Simulation summary

V3Mo intermetallic, (100)-cut slab, around 9 Å thick, {100} surface in the parent cubic setting, substitutional Cr on the outermost V sites by DFT (PBEsol) => ⟨dNN⟩ 2.503 Å, z_max − z_min of the atomic positions 7.243 Å, nearest-neighbour separation between a substitutional atom and the host film 2.464 Å
Ti2PtNiAl2 intermetallic (space group P-6m2), (11-20) slab, t_film = 4.3 Å by DFT (r2SCAN) => work function Φ 4.68 eV
platinum boride (PtB) (space group P-3m1), (10-10) slab, t_film = 13.3 Å by DFT (r2SCAN) => ⟨dNN⟩ 2.037 Å, slab thickness d between the centres of the outermost atoms 11.28 Å, shortest interatomic distance 1.891 Å
ordered ZrSe0.5S0.5 (space group Imma) by DFT (PBEsol) (remark: doubtful) => energy relative to the composition-weighted average of ZrS and ZrSe in their P4/nmm forms 27.97 meV atom⁻¹
indium gallium aluminum antimonide (InGa2Al2Sb5) (space group Cm), (010) slab, t_film = 4.4 Å by DFT (PBEsol) => γ_surf 0.47 J/m2
LaRh2NiGa4 intermetallic (space group R-3m), (10-10) slab, t_film = 3.6 Å by hybrid DFT (HSE06) => work function Φ 3.81 eV
Ni3AgCu4 intermetallic (space group Pmm2) by r2SCAN+rVV10 => ΔHf 0.12 eV/atom
CoNi3 intermetallic (space group R-3m), (10-10) slab, t_film = 6.4 Å by DFT (PBEsol) => work function Φ 4.86 eV